{"formula": "SiO2(101) surface in the α-cristobalite phase with a silanol number of 4.9 OH/nm² (single silanols)", "case": "etch step (*O)Si(CH3)3 + HF(g) → *OH + SiF(CH3)3(g) (HF breaking the last Si-O back bond), 1.63 nm² cell", "xc": "r²SCAN+rVV10", "length of the new O-H bond in the product [Å]": 0.97}